{"compound": "TiMnAu₄Zn₂", "space_group": "P4/mmm", "method": "DFT-PBEsol", "net magnetic moment μ [Bohr magnetons per atom]": 0.5}
{"compound": "Cd₂STe", "space_group": "R3m", "system": "R3m atomic arrangement with 38% mixed pairs", "method": "SevenNet-l3i5 (machine-learned potential)", "volume [Å³/atom]": 31}
{"compound": "Nb6WPd", "space_group": "I4/mmm", "method": "r2SCAN+D3(BJ)-ATM", "volume [Å³/atom]": 17}
{"compound": "ZrTi5N8", "space_group": "Cmmm", "method": "PBEsol+DMFT", "largest screened d-shell local moment in the paramagnetic phase [μB]": 0.016, "maximum equal-time d-shell moment [μB]": 1.334, "quasiparticle mass renormalization": 1.050}